Calculated properties

monoclinic HfO2 in P21/c, F on O's site next to a vacancy of O, on the O site with 4 Hf neighbours at a mean 2.20 Å and the O site with 3 Hf neighbours at a mean 2.08 Å, net spin 0 μB at charge -1 and 1 μB at charge -2
functional: r²SCAN
remark: a lower electronic state was found; one charge would lose its carrier to a band; such energies were too low in their lab check
vertical optical transition energy for electron ionization at q = -2: 0.54 eV